Computed values

tetragonal TaAuNi2 (I4/mmm, no. 139) by MACE-MPA-0 (machine-learned potential) => stiffness matrix element C44 137.3 GPa, Poisson's ratio (Hill) 0.326, longitudinal acoustic velocity (polycrystalline average) 4.843 km s⁻¹, transverse elastic wave velocity in the polycrystal 2.460 km s⁻¹, θD from elastic constants 338.4 K
NbMoAs2 (P3m1) by PET-OMat-S (machine-learned potential) => stiffness matrix element C44 160.6 GPa, Poisson's ratio (Hill) 0.245, longitudinal acoustic velocity (polycrystalline average) 6.003 km s⁻¹, transverse elastic wave velocity in the polycrystal 3.490 km s⁻¹, θD from elastic constants 448.1 K
tetragonal HfTi2In (P4/mmm, no. 123) by PET-MAD-S 1.6 (machine-learned potential) => stiffness matrix element C44 61.44 GPa, Poisson's ratio (Hill) 0.298, longitudinal acoustic velocity (polycrystalline average) 4.339 km s⁻¹, transverse elastic wave velocity in the polycrystal 2.327 km s⁻¹, θD from elastic constants 289.3 K
rhombohedral Tl3PS3 (R3m, no. 160) by PET-OMat-S (machine-learned potential) => stiffness matrix element C44 3.29 GPa, Poisson's ratio (Hill) 0.351, longitudinal acoustic velocity (polycrystalline average) 1.794 km s⁻¹, transverse elastic wave velocity in the polycrystal 0.860 km s⁻¹, θD from elastic constants 94.70 K
rhombohedral Ti4Pt (R-3m, no. 166) by PET-MAD-S 1.6 (machine-learned potential) => stiffness matrix element C44 44.78 GPa, Poisson's ratio (Hill) 0.323, longitudinal acoustic velocity (polycrystalline average) 4.894 km s⁻¹, transverse elastic wave velocity in the polycrystal 2.501 km s⁻¹, θD from elastic constants 329.3 K
tetragonal MnCu8 (I4/mmm, no. 139) by MACE-MPA-0 (machine-learned potential) (remark: not the ground state) => stiffness matrix element C44 79.80 GPa, Poisson's ratio (Hill) 0.336, longitudinal acoustic velocity (polycrystalline average) 4.767 km s⁻¹, transverse elastic wave velocity in the polycrystal 2.369 km s⁻¹, θD from elastic constants 342.6 K
hexagonal CaCo3SnGe (P-6m2, no. 187) by PET-OMat-S (machine-learned potential) => stiffness matrix element C44 74.63 GPa, Poisson's ratio (Hill) 0.271, longitudinal acoustic velocity (polycrystalline average) 5.197 km s⁻¹, transverse elastic wave velocity in the polycrystal 2.915 km s⁻¹, θD from elastic constants 380.2 K
hexagonal VCrIr3Ni3 (P-6m2, no. 187) by MACE-MPA-0 (machine-learned potential) => stiffness matrix element C44 97.98 GPa, Poisson's ratio (Hill) 0.305, longitudinal acoustic velocity (polycrystalline average) 5.607 km s⁻¹, transverse elastic wave velocity in the polycrystal 2.971 km s⁻¹, θD from elastic constants 423.7 K
MgLa2Y (P4mm) by MACE-MPA-0 (machine-learned potential) => stiffness matrix element C44 31.25 GPa, Poisson's ratio (Hill) 0.264, longitudinal acoustic velocity (polycrystalline average) 3.360 km s⁻¹, transverse elastic wave velocity in the polycrystal 1.901 km s⁻¹, θD from elastic constants 197.0 K
hexagonal Ti3Co2Cu3 (P-62m, no. 189) by EAM (force field) => stiffness matrix element C44 67.77 GPa, Poisson's ratio (Hill) 0.357, longitudinal acoustic velocity (polycrystalline average) 4.683 km s⁻¹, transverse elastic wave velocity in the polycrystal 2.208 km s⁻¹, θD from elastic constants 303.8 K
tetragonal YCu4Al2 (I4/mmm, no. 139) by PET-OMat-S (machine-learned potential) => stiffness matrix element C44 50.05 GPa, Poisson's ratio (Hill) 0.278, longitudinal acoustic velocity (polycrystalline average) 5.348 km s⁻¹, transverse elastic wave velocity in the polycrystal 2.967 km s⁻¹, θD from elastic constants 398.9 K
CoNi2Ag (R-3m) by EAM (force field) => stiffness matrix element C44 31.98 GPa, Poisson's ratio (Hill) 0.356, longitudinal acoustic velocity (polycrystalline average) 4.470 km s⁻¹, transverse elastic wave velocity in the polycrystal 2.115 km s⁻¹, θD from elastic constants 302.1 K
hexagonal YPdP (P63/mmc, no. 194) by vdW-DF3-opt2 => stiffness matrix element C44 45.31 GPa, Poisson's ratio (Hill) 0.320, longitudinal acoustic velocity (polycrystalline average) 5.270 km s⁻¹, transverse elastic wave velocity in the polycrystal 2.710 km s⁻¹, θD from elastic constants 341.1 K
Mg2VI6 (P-31m) by rVV10 => stiffness matrix element C44 6.45 GPa, highest spin magnetic moment among all atomic sites 2.720 μB, Poisson's ratio (Hill) 0.276
In2Al3Sb5 (R-3m) by MACE-MPA-0 (machine-learned potential) => stiffness matrix element C44 31.56 GPa, Poisson's ratio (Hill) 0.312, longitudinal acoustic velocity (polycrystalline average) 3.521 km s⁻¹, transverse elastic wave velocity in the polycrystal 1.841 km s⁻¹, θD from elastic constants 207.4 K
ScTiP (P4/nmm) by MACE-MPA-0 (machine-learned potential) => stiffness matrix element C44 72.17 GPa, Poisson's ratio (Hill) 0.248, longitudinal acoustic velocity (polycrystalline average) 7.241 km s⁻¹, transverse elastic wave velocity in the polycrystal 4.190 km s⁻¹, θD from elastic constants 544.5 K
Hg5S4Te (I-4) by PBEsol => stiffness matrix element C44 22.38 GPa, Poisson's ratio (Hill) 0.375, longitudinal acoustic velocity (polycrystalline average) 3.112 km s⁻¹, transverse elastic wave velocity in the polycrystal 1.393 km s⁻¹, θD from elastic constants 156.0 K
trigonal Sn2Sc2Se5 (P-3m1, no. 164) by rVV10 => stiffness matrix element C44 13.32 GPa, Poisson's ratio (Hill) 0.299
tetragonal Mg6In2O (P4/mmm, no. 123) by MACE-MPA-0 (machine-learned potential) => stiffness matrix element C44 26.21 GPa, Poisson's ratio (Hill) 0.309, longitudinal acoustic velocity (polycrystalline average) 4.400 km s⁻¹, transverse elastic wave velocity in the polycrystal 2.312 km s⁻¹, θD from elastic constants 286.1 K
rhombohedral Ga7PAs5Sb (R3m, no. 160) by PET-OMat-S (machine-learned potential) => stiffness matrix element C44 32.90 GPa, Poisson's ratio (Hill) 0.240, empirically predicted hardness HV 5.491 GPa, longitudinal acoustic velocity (polycrystalline average) 4.626 km s⁻¹, transverse elastic wave velocity in the polycrystal 2.705 km s⁻¹, θD from elastic constants 308.6 K
tetragonal Ti5CuAl4 (P4/mmm, no. 123) by PET-OMat-S (machine-learned potential) => stiffness matrix element C44 99.20 GPa, Poisson's ratio (Hill) 0.287, longitudinal acoustic velocity (polycrystalline average) 6.544 km s⁻¹, transverse elastic wave velocity in the polycrystal 3.574 km s⁻¹, θD from elastic constants 472.5 K
Y2CuGa (Fm-3m) by PBEsol => stiffness matrix element C44 43.51 GPa, Poisson's ratio (Hill) 0.290, longitudinal acoustic velocity (polycrystalline average) 4.514 km s⁻¹, transverse elastic wave velocity in the polycrystal 2.454 km s⁻¹, θD from elastic constants 294.2 K
Mg2NbRh4In (P4/mmm) by PET-OMat-S (machine-learned potential) => stiffness matrix element C44 80.70 GPa, Poisson's ratio (Hill) 0.318, longitudinal acoustic velocity (polycrystalline average) 5.181 km s⁻¹, transverse elastic wave velocity in the polycrystal 2.677 km s⁻¹, θD from elastic constants 355.4 K
tetragonal Cu6TaVTe8 (P-4m2, no. 115) by PET-OMat-S (machine-learned potential) => stiffness matrix element C44 17.46 GPa, Poisson's ratio (Hill) 0.246, longitudinal acoustic velocity (polycrystalline average) 2.904 km s⁻¹, transverse elastic wave velocity in the polycrystal 1.685 km s⁻¹, θD from elastic constants 186.7 K